In4Au2Cu2AgPd3 [P3m1, no. 156] by SevenNet-0 (machine-learned potential) (remark: doubtful: the cell and its end members may not have kept one structure) => mixing enthalpy with respect to P3m1 Pd3AgCu4In4 and P3m1 Pd3AgAu4In4 -3.493 meV per atom
In4AuCu3AgPd3 [P3m1, no. 156] by SevenNet-0 (machine-learned potential) (remark: doubtful: the cell and its end members may not have kept one structure) => mixing enthalpy with respect to P3m1 Pd3AgCu4In4 and P3m1 Pd3AgAu4In4 3.313 meV per atom